| Crystal | Space group | System | Functional | Remark | Surface energy [J/m2] |
|---|---|---|---|---|---|
| (11-20)-oriented Ga<sub>2</sub>NAs surface | P3m1 | 5.4 Å film | PET-OMat-S (machine-learned potential) | - | 0.3 |
| (111)-oriented L12 MgAg<sub>3</sub> surface | - | 9.4 Å film | LDA | doubtful: it includes the strain energy of another functional's geometry | 1.1 |
| (10-10)-oriented InAlS<sub>3</sub> surface | R-3 | 3.7 Å film | SevenNet-0 (machine-learned potential) | - | 0.1 |
| rutile GeO2 | P42/mnm | (100) surface, 13.3 Å film | rigid-ion Morse (force field) | - | 2.1 |
| (111)-oriented ThTl<sub>3</sub> surface | Pm-3m | 8.2 Å film | GGA-PBEsol | - | 0.9 |
| (11-20)-oriented α-LiGaO<sub>2</sub> surface | - | 4.4 Å film | GGA-PBE | doubtful: it includes the strain energy of another functional's geometry | 1.5 |
| (111)-oriented Cu3Au-type VPt<sub>3</sub> surface | - | 9.1 Å film | MEAM (force field) | - | 2.1 |
| (001)-oriented Co<sub>3</sub>Cu<sub>2</sub> surface | Immm | 19.0 Å film | GGA-PBE | - | 1.7 |
| Sr3As4 | Fdd2 | (010) surface, 8.9 Å film | rev-vdW-DF2 | doubtful: it includes the strain energy of another functional's geometry | 0.6 |
| (110)-oriented rock-salt ZrN surface | - | 8.0 Å film | WC | doubtful: it includes the strain energy of another functional's geometry | 2.9 |
| (010)-oriented ordered CuCl<sub>0.5</sub>I<sub>0.5</sub> surface | Pmc2<sub>1</sub> | 21.0 Å film | PBE+D3(BJ) | doubtful: it includes the strain energy of another functional's geometry | 0.2 |
| (10-10)-oriented wurtzite AlN surface | P6<sub>3</sub>mc | 8.1 Å film | MEAM (force field) | - | 1.6 |